1. monoclinic Ta$_2$Y$_3$La$_2$O$_{12}$ [#12]: r2SCAN+D3(BJ)-ATM alloy formation enthalpy from the C2/m parent compounds La$_5$Ta$_2$O$_{12}$ and Y$_5$Ta$_2$O$_{12}$ 24.90 meV per atom